First-principles data

BaPt₂O₅ (space group C2/m) | r²SCAN | density: 9.02 g/cm³ | energy above competing phases: -36 meV/atom | cohesive energy: 4.81 eV/atom | states at Fermi level: 0.28 per eV per atom
CeSc(BH4)6 (space group Fm-3) | r2SCANh | density: 1.38 g/cm³ | energy above competing phases: -31 meV/atom
Nb₃In₆Si (space group Cm) | r²SCAN | density: 7.37 g/cm³ | energy above competing phases: 100 meV/atom | cohesive energy: 4.00 eV/atom | states at Fermi level: 0.51 per eV per atom
Cu₂Be₂O₅ (space group P1) | r²SCAN | density: 4.47 g/cm³ | energy above competing phases: 57 meV/atom | cohesive energy: 4.90 eV/atom
PtSeO3 (space group P21/m) | r2SCAN+rVV10 | density: 7.35 g/cm³ | cohesive energy: 4.10 eV/atom
ScSi₂O₆ (space group P2₁/m) | r²SCAN | density: 3.00 g/cm³ | energy above competing phases: 33 meV/atom | cohesive energy: 6.46 eV/atom
Cr₂ReO₆ (space group P4₂/mnm) | r²SCAN | density: 6.99 g/cm³ | energy above competing phases: 10 meV/atom | cohesive energy: 5.63 eV/atom
Al₂SnO₅ (space group P2/m) | r²SCAN | density: 4.80 g/cm³ | energy above competing phases: 47 meV/atom | cohesive energy: 5.80 eV/atom
Zn2Sc2S5 (space group Cm) | r2SCAN+rVV10 | density: 3.46 g/cm³ | energy above competing phases: 17 meV/atom | cohesive energy: 4.67 eV/atom
TiTa₂VCr₅ (space group Imm2) | r²SCAN | density: 9.70 g/cm³ | energy above competing phases: 38 meV/atom | cohesive energy: 4.74 eV/atom | states at Fermi level: 0.50 per eV per atom
CaAg₄O₃ (space group P1) | r²SCAN | density: 6.78 g/cm³ | energy above competing phases: 53 meV/atom | cohesive energy: 3.64 eV/atom | states at Fermi level: 0.09 per eV per atom
Cd₂InSbTe₂ (space group Imm2) | r²SCAN | density: 5.61 g/cm³ | energy above competing phases: 27 meV/atom
WSi3 (space group I4/mmm) | r²SCAN | density: 7.62 g/cm³ | energy above competing phases: 308 meV/atom | cohesive energy: 5.42 eV/atom | states at Fermi level: 0.22 per eV per atom
LiMnGe (space group P6₃/mmc) | r²SCAN | density: 4.86 g/cm³ | cohesive energy: 3.20 eV/atom | states at Fermi level: 0.206 per eV per atom
CoPd (space group P4/mmm) | r²SCAN | density: 10.46 g/cm³ | energy above competing phases: 78 meV/atom | cohesive energy: 4.35 eV/atom | states at Fermi level: 0.71 per eV per atom
ScRhB (space group Pbam) | r²SCAN | density: 6.82 g/cm³ | energy above competing phases: 102 meV/atom | cohesive energy: 6.06 eV/atom | states at Fermi level: 0.34 per eV per atom
MnP-type RuAs | r2SCAN+rVV10 | density: 9.70 g/cm³ | cohesive energy: 5.20 eV/atom | states at Fermi level: 0.17 per eV per atom
ZrCrGe₂ (space group C2/c), spin polarization neglected | r²SCAN | density: 7.24 g/cm³ | cohesive energy: 4.53 eV/atom | states at Fermi level: 0.727 per eV per atom
Ti₂CrCoAs₂ (space group P2₁/m) | optB88-vdW | density: 7.06 g/cm³ | energy above competing phases: 99 meV/atom | states at Fermi level: 0.60 per eV per atom
Ti6AlSb (space group Pm-3) | GGA-PBEsol | density: 5.42 g/cm³ | energy above competing phases: 31 meV/atom | states at Fermi level: 1.54 per eV per atom
BiInO3 (space group R3c) | r²SCAN | density: 8.52 g/cm³ | energy above competing phases: 31 meV/atom | cohesive energy: 4.18 eV/atom
ZnGeSb₂ (space group P2₁/c) | r2SCAN+rVV10 | density: 6.05 g/cm³ | energy above competing phases: 159 meV/atom | cohesive energy: 2.70 eV/atom | states at Fermi level: 0.27 per eV per atom
FeReF₇ (space group C2/m) | r2SCAN+U+rVV10 | density: 4.98 g/cm³ | energy above competing phases: 38 meV/atom
Ba₃SrV₂W₂O₁₂ (space group R-3) | r2SCANh | density: 7.15 g/cm³ | energy above competing phases: 60 meV/atom